First-principles data

orthorhombic Ge2 Ni1 Y1 in No. 38 by DFT (r2SCAN) → density of states N(E) averaged over approximately EF ± 0.2 eV 0.459 states/eV per atom, average band velocity magnitude at EF 3.724 10⁵ m/s
tetragonal Au1 Mg1 Pt1 Sc1 in No. 99, constrained to the MgScIrPt lattice by hybrid DFT (HSE06) → density of states N(E) averaged over approximately EF ± 0.2 eV 0.324 states/eV per atom, average band velocity magnitude at EF 8.768 10⁵ m/s
TaRu5Si4 in P4/mmm, -1.5% biaxial strain in the (110) plane by hybrid DFT (HSE06) → density of states N(E) averaged over approximately EF ± 0.2 eV 0.279 states/eV per atom, average in-plane stress (tensile positive) -5.863 GPa
TiTaNb2N4 in P4mm by hybrid DFT (HSE06) → density of states N(E) averaged over approximately EF ± 0.2 eV 0.366 states/eV per atom